Relaxed structures from a DFT study of the gas-phase ligand exchange Ir(EtCp)(cod) + AlCl3 → Ir(cod)Cl + Al(EtCp)Cl2; cod: 1,5-cyclooctadiene

They can include metastable forms and fragments. Learned potentials proposed many of the starting structures.

The reactants' complex (1 Al, 15 C, 3 Cl, 21 H and 1 Ir atoms, singlet), relaxed in ωB97X-D3(BJ):
41
pbc="F F F"
Ir 0.597 0.477 0.331
C 1.438 -3.271 0.336
H 1.782 -4.184 -0.173
H 1.049 -3.569 1.322
H 0.601 -2.845 -0.241
C 2.572 -2.256 0.463
H 2.988 -2.029 -0.532
H 3.401 -2.693 1.047
C 2.164 -0.962 1.113
C 2.706 0.345 0.818
H 3.493 0.546 0.09
C 2.123 1.311 1.713
H 2.372 2.369 1.777
C 1.156 0.613 2.496
H 0.499 1.044 3.25
C 1.194 -0.776 2.136
H 0.559 -1.547 2.573
C -1.429 -0.012 0.013
H -1.5 -0.831 0.755
C -1.244 1.397 0.436
H -1.488 1.663 1.472
C -1.453 2.539 -0.546
H -1.168 3.456 -0.007
H -2.519 2.652 -0.802
C -0.566 2.386 -1.79
H -0.233 3.377 -2.132
H -1.132 1.958 -2.633
C 0.659 1.517 -1.5
H 1.621 2.03 -1.613
C 0.67 0.099 -1.735
H 1.634 -0.338 -2.024
C -0.534 -0.677 -2.248
H -0.294 -1.749 -2.177
H -0.702 -0.469 -3.32
C -1.797 -0.392 -1.423
H -2.399 0.414 -1.867
H -2.451 -1.275 -1.408
Al -3.267 -0.009 1.274
Cl -4.107 -1.876 0.738
Cl -2.471 -0.034 3.244
Cl -4.525 1.603 0.774

An intermediate (1 Al, 15 C, 3 Cl, 21 H and 1 Ir atoms, singlet), relaxed in ωB97X-D3(BJ):
41
pbc="F F F"
Ir -0.29 0.198 -0.001
C 0.365 -3.399 0.324
H 0.394 -4.431 -0.061
H -0.547 -3.279 0.927
H 0.278 -2.717 -0.539
C 1.613 -3.076 1.156
H 2.516 -3.257 0.547
H 1.674 -3.762 2.016
C 1.63 -1.658 1.656
C 1.78 -0.494 0.785
H 2.279 -0.534 -0.184
C 1.675 0.663 1.575
H 1.899 1.686 1.272
C 1.409 0.257 2.943
H 1.832 0.853 3.765
C 1.452 -1.209 2.938
H 1.275 -1.835 3.816
C -2.097 0.353 -1.1
H -2.848 -0.307 -0.651
C -1.831 1.566 -0.408
H -2.376 1.729 0.528
C -1.294 2.837 -1.029
H -1.008 3.5 -0.198
H -2.093 3.357 -1.587
C -0.07 2.577 -1.92
H 0.583 3.462 -1.919
H -0.366 2.422 -2.968
C 0.722 1.369 -1.431
H 1.734 1.597 -1.073
C 0.514 0.051 -1.926
H 1.382 -0.62 -1.926
C -0.533 -0.347 -2.947
H -0.578 -1.448 -2.953
H -0.21 -0.044 -3.96
C -1.921 0.211 -2.607
H -2.087 1.184 -3.094
H -2.698 -0.459 -3.004
Al -0.525 0.71 3.289
Cl -1.097 0.126 5.238
Cl -1.613 -0.579 1.865
Cl -0.923 2.748 2.847
